{"formula": "MgFe2O4", "sg": "R3m, #160", "xc": "DFT (PBE)", "mass per unit volume [g/cm^3]": 4.39, "energy relative to competing phases [meV/atom]": 63, "cohesive energy (E_coh) [eV atom⁻¹]": 5.05, "Fermi-level density of states [per eV per atom]": 0.09, "experiment": "MgFe2O4 (Fd-3m): density = 4.506 g/cm³"}
{"formula": "Ba5Sr2Pd", "sg": "I4/m, #87", "xc": "r2SCAN meta-GGA", "magnetization M [μ_B/atom]": 0.00}